{"formula": "interstitial C near the interface of SiO2 on the polar faces of 4H-SiC", "case": "depth 2.2 Å in a-SiO2 from interface 2 with the C face (000-1) of 4H-SiC, bonding 2O+1Si (charge +2) and 1O+2Si (charge -2)", "xc": "hybrid DFT (HSE06)", "remark": "one site in one model; a metastable level; includes a wider rearrangement of the stack; this method missed its lab check; includes rebonding", "ε_vert(+2 → +1) − E_VBM of 4H-SiC [eV]": 2.03, "lattice relaxation energy following the vertical +2 → +1 transition [eV]": 1.25, "ΔQ = (Σ m_i ΔR_i²)^½ between charge states +2 and +1 [amu^½ Å]": 12.5}